When CaCo₂BP (100) [I4mm] (3.6 Å film) is calculated with PBEsol, the work function is 3.43 eV. When NiAu₂Zn₃ (110) [P4/mmm] (8.5 Å film) is calculated with PBEsol, the work function is 4.92 eV. When Ca₅ZnIn₄ (110) [P4/mmm] (10.7 Å film) is calculated with r2SCAN+SOC (remark: doubtful: the cells may differ in a second way, such as a distortion that only some of them made, so their differences needn't come from the stated change), the work function is 3.15 eV. We ran r²SCAN on a thin (101̄0)-oriented layer of Ni₂Zn₂Ge (about 14 Å thick (on the ordered crystal's own axes), with Co for the outermost Ni) (remark: doubtful) and found that its work function is 4.27 eV. We ran HSE06 on TiCoNiZn (110) [F4̄3m] (8.1 Å film) and found that its work function is 4.40 eV. We ran PBEsol on rocksalt plutonium bismuthide (110) (13.4 Å film) (remark: not the ground state) and found that its work function is 3.81 eV. When a (100) film of SrInN (about 10 Å thick (on the ordered crystal's own axes), with Ag for the outermost In) is calculated with rev-vdW-DF2, the work function is 3.27 eV. We ran HISS on Pt₄CuGa (110) [C2/m] (10.8 Å film) and found that its work function is 4.83 eV. When Ta₃Mo₄ (0001) [R3̄m] (6.5 Å film) is calculated with r2SCAN+SOC, the work function is 3.73 eV. When LaTaSi₃ (112̄0) [P6₃/mmc] (6.2 Å film) is calculated with PBEsol, the work function is 4.50 eV. When the (100) surface of PdPtGe [I-4m2] (6.0 Å film) is calculated with r²SCAN (remark: doubtful: the k-mesh, or the interpolation on it, may be too coarse), the work function is 4.74 eV. We ran r²SCAN on a thin (001)-oriented layer of Sc₃Se (about 8 Å thick) and found that its work function is 3.14 eV. We ran r²SCAN on Nb substituting for W in a sheet of WMoTe4 (1 in 6) and found that its work function is 5.09 eV. We ran r2SCAN+SOC on the (001) surface of PtCu [I41/amd] (15.2 Å film) and found that its work function is 5.32 eV. When Y₂IrNi (110) [Fm3̄m] (4.8 Å film) is calculated with HSE06, the work function is 2.87 eV. We ran HSE06 on the (100) surface of Nb6VPd [I4/mmm] (9.1 Å film) and found that its work function is 4.36 eV.